DFT results

crystal & case & method & remark & upper limit of log10 k∞ (k∞ in s⁻¹) at 200 °C & upper limit of log10 k∞ (k∞ in s⁻¹) at 300 °C & upper limit of log10 k∞ (k∞ in s⁻¹) at 400 °C \\
\hline
gas-phase reaction MnCp(vtms)(CO)2 → MnCp(vtms)(CO) + CO & vtms: vinyltrimethylsilane & a collision-limit estimate on r2SCAN-D4//PBE0-D3(BJ) & not checked against measurements; the functionals disagree widely & -0.6 & 2.8 & 5.2 \\
the gas-phase reaction InMe2(hmds) → InMe2 + hmds & hmds: bis(trimethylsilyl)amido & a collision-limit estimate on ωB97M(2)//PBE0-D3(BJ) & not checked against measurements & -18.7 & -11.8 & -6.9 \\